Calculated properties

[DFT-PBE] NbWS4 [P-6m2, #187]: density of states within about 0.4 eV of the Fermi energy = 0.362 states/eV per atom